Calculated properties

Crystal & System & Functional & Remark & Result \\
\hline
Ge vacancy near the SiO$_2$/Ge(001) interface & 4.9 Å into the Ge from interface 1, Ge coordination 4 & HISS & one site in one model; one charge is only metastable; not converged with the cell's size; the same calculation in HSE06 missed its lab check & (+1/0) charge transition level above the Ge VBM -0.10 eV \\
a Ge dangling bond (backed by three Ge) with added OH near the interface of HfO2 on Ge(001) & 0.6 Å into the Ge from interface 2, the lower (001) face of Ge against HfO2 & DFT-r2SCAN & one site in one model; one charge is only metastable; a lower structure may be missing; the passivant also bonds to other atoms; a nearby site is lower; a lower state of another sort isn't counted; its depth differs with its charge; the same calculation in HSE06 missed its lab check & (0/-1) charge transition level above the Ge VBM 1.36 eV \\
interstitial H near the Ge(111)/GeO$_2$ interface & interface 1, 6.2 Å deep in Ge, 2 bonded Ge neighbours when charged +1, 1 when charged -1 & DFT-r2SCAN & one site in one model; a metastable level in HSE06; the same calculation in HSE06 missed its lab check & (0/-1) charge transition level above the Ge VBM 0.04 eV \\